* HCOOH* → COOH* + H* on Mo(321) precovered with 6.3 Br/nm², in-plane cell area 1.11 nm²: harmonic transition-state theory on rev-vdW-DF2 (remark: this method missed its lab check on clean surfaces' barriers; any barrier to entering the layer is left out) base-10 logarithm of the reaction probability per incident gas molecule at 300 °C, if not blocked by the layer -0.5